## Ti3Ta3Sn2 (space group R32, no. 155)
r2SCAN results
sizes of spin moments (with spin-orbit coupling, Ti): 0.38 μB
net spin moment (with spin-orbit coupling): 1.99 μB per formula unit

## zirconium(I) bromide (space group R-3m, no. 166)
r2SCAN+rVV10 results
bulk modulus: 42 GPa

## GdHg (space group Pm-3m, no. 221)
r2SCAN results
formation energy: -0.55 eV/atom

## Y5RhSe4 (space group I4/mmm)
r2SCAN results
mean Bader charge (Y): 1.70 e
mean Bader charge (Rh): -2.16 e
mean Bader charge (Se): -1.59 e

## Ca5Cu6O12 (space group P2/c, no. 13)
r2SCAN results
distance to the next valence band of its spin: 0.00 eV

## KNa2Sb (space group Fm-3m)
r2SCAN+rVV10 results
mean Bader charge (K): 0.69 e
mean Bader charge (Na): 0.78 e
mean Bader charge (Sb): -2.25 e

## SrMnCoP2 (space group I-4m2, no. 119)
r2SCAN results
quadrupole coupling size (Mn): 21.3 MHz
highest NQR line (Mn): 6.39 MHz
field gradient Vzz (Co): -1.56 ×10²¹ V/m²
field gradient's asymmetry (Co): 0.00
quadrupole coupling size (Co): 15.9 MHz
highest NQR line (Co): 3.40 MHz

## SrEu(CN2)I2 (space group Cm, no. 8)
r2SCAN results
other spins edge below the valence band top: 2.97 eV
other spins edge above the conduction band bottom: 0.19 eV

## Ba2Pt4Ge3Sb (space group P-4m2)
r2SCAN results
formation energy: -0.81 eV/atom

## C8H9F8N4NiSb (space group P4/nmm, no. 129)
r2SCAN+rVV10 results
electrons per atom (filled shells, C 2p): 2.4
band centre from the valence band top (filled shells, C 2p): -5.44 eV
electrons per atom (filled shells, N 2p): 3.2
band centre from the valence band top (filled shells, N 2p): -5.00 eV
electrons per atom (filled shells, H 1s): 0.6
band centre from the valence band top (filled shells, H 1s): -6.49 eV

## Zr3Co2Zn9 (space group Immm, no. 71)
r2SCAN results
states at the Fermi level: 0.49 per eV per atom

## ZrFe5Si3 (space group P4/mmm, no. 123)
r2SCAN results
mean Bader basin volume (Zr): 13.9 Å³
mean Bader basin volume (Fe): 11.5 Å³
mean Bader basin volume (Si): 15.3 Å³

## LaZnSnH (space group P4/nmm, no. 129)
r2SCAN results
electrons per atom (filled shells, La 5d): 2.1
band centre from the Fermi level (filled shells, La 5d): -3.25 eV
electrons per atom (filled shells, La 4f): 0.2
band centre from the Fermi level (filled shells, La 4f): -1.89 eV
electrons per atom (filled shells, Zn 3d): 10
band centre from the Fermi level (filled shells, Zn 3d): -7.97 eV

## Fr3KPo2 (space group P-4m2, no. 115)
r2SCAN+rVV10 results
hole mass (in the ab plane): 2.9 m_e
hole mass (along c): 1.2 m_e

## Fe2NiAu (space group P4/mmm, no. 123)
r2SCAN results
shear modulus: 81.2 GPa
Young's modulus: 212 GPa
Poisson ratio: 0.30
density: 11.7 g/cm³
hydrostatic bulk modulus: 179 GPa
universal anisotropy index: 1.4

## CeMnBr6 (space group P-31m, no. 162)
r2SCAN+U+rVV10 shifted to the HSE06 gap results
calculated onset above band gap: 0.13 eV
onset of direct absorption at 10 per μm: 2.20 eV
direct absorption at 589 nm: 0.77 per μm
efficiency of an ideal solar cell 0.5 μm thick by direct absorption: 20.0 %

## sodium lanthanum titanate (space group R3, no. 146)
r2SCAN shifted to the HSE06 gap results
refractive index at 589 nm (across c): 2.34
refractive index at 589 nm (along c): 2.29

## Ba2MgAg2 (space group P4/mbm)
r2SCAN results
mean Bader basin volume (Ba): 31.2 Å³
mean Bader basin volume (Mg): 31.5 Å³
mean Bader basin volume (Ag): 37.3 Å³

## SrIn(PO4)2 (space group C2/m, no. 12)
r2SCAN results
shear modulus: 33.1 GPa
Young's modulus: 84.0 GPa
Poisson ratio: 0.27
density: 3.94 g/cm³
hydrostatic bulk modulus: 53.2 GPa
universal anisotropy index: 1.0

## germanium antimonide (space group C2/m, no. 12)
r2SCAN+rVV10 shifted to the HSE06 gap results
calculated onset above band gap: 0.23 eV
onset of direct absorption at 10 per μm: 1.35 eV
direct absorption at 589 nm: 47 per μm
efficiency of an ideal solar cell 0.5 μm thick by direct absorption: 9.2 %

## MoCrCo (space group Imma)
r2SCAN results
mean Bader charge (Mo): 0.32 e
mean Bader charge (Cr): 0.26 e
mean Bader charge (Co): -0.58 e

## LaSn2 (space group Cmmm, no. 65)
r2SCAN results
elastic constant (C11): 107 GPa
elastic constant (C12): 35.2 GPa
elastic constant (C13): 42.6 GPa
elastic constant (C22): 48.8 GPa
elastic constant (C23): 42.7 GPa
elastic constant (C33): 94.4 GPa

## ordered ZnSn0.5Si0.5N2 (space group Pmn2_1, no. 31)
r2SCAN results
field gradient Vzz (Si): 0.53 ×10²¹ V/m²
field gradient's asymmetry (Si): 0.12

## AcSF (space group P4/nmm, no. 129)
r2SCAN results
mean Bader charge (Ac): 2.24 e
mean Bader charge (S): -1.38 e
mean Bader charge (F): -0.86 e

## ordered K1.5Li0.5NpO3 (space group C2/m, no. 12)
HSE06 results
calculated band gap: 3.33 eV

## FeP3O9 (space group P-1)
r2SCAN+U shifted to the HSE06 gap results
onset of direct absorption at 1 per μm: 3.50 eV
calculated onset above band gap: 0.07 eV
onset of direct absorption at 10 per μm: 3.56 eV
direct absorption at 589 nm: 0.00 per μm
efficiency of an ideal solar cell 0.5 μm thick by direct absorption: 1.3 %

## Ba7Ir(BO3)6 (space group R-3)
r2SCAN results
site moments (Ir): 0.48 μB

## CaNiGe (space group C2/m, no. 12)
r2SCAN results
unscreened plasma energy of free electrons: 3.40 eV
least unscreened plasma energy over polarisations: 2.67 eV
lowest plasmon: 13.51 eV
plasmonic quality −ε1/ε2 at 633 nm: 0.38
sunlight absorbed by an opaque piece: 47 %
daylight through a 10 nm film: 41 %

## AgAl5S8 (space group F-43m, no. 216)
r2SCAN shifted to the HSE06 gap results
direct absorption at 589 nm: 0.00 per μm
efficiency of an ideal solar cell 0.5 μm thick by direct absorption: 9.8 %

## Sr2Mn2OSe2F2 (space group I4/mmm, no. 139)
r2SCAN results
formation energy: -2.58 eV/atom

## calcium selenite (space group P2_1, no. 4)
r2SCAN results
bulk modulus: 23 GPa

## PrPtSi (space group I4_1md, no. 109)
r2SCAN results
states at the Fermi level per eV per atom of its element (Pr 5d): 0.81
states at the Fermi level per eV per atom of its element (Pt 5d): 0.32
states at the Fermi level per eV per atom of its element (Si 3p): 0.67